Calculated properties

crystal	symmetry	system	theory	adsorption energy of H2O [eV]
ZrTe2O6 (001)	#14	-	r2SCAN meta-GGA	-0.55
WSb2O6 (001)	#14	-	r2SCAN meta-GGA	-0.66
Tl4WO5	I4	(110) surface	r2SCAN meta-GGA	-0.51
Ra3(AsO4)2	R-3m	(0001) surface	r2SCAN meta-GGA	-0.74
Sn2BeSi2O7 (001)	#113	-	r2SCAN meta-GGA	-0.37
WTl2O4 (001)	#5	-	r2SCAN meta-GGA	-0.52
Pb2BeSi2O7	C2/c	(110) surface	r2SCAN meta-GGA	-0.94